Calculated properties

With MACE-MPA-0 (machine-learned potential), we obtain for tetragonal AgCuZn4 in P4/mmm, No. 123 a lowest optical phonon at the zone centre (negative if imaginary) of 84.92 cm⁻¹.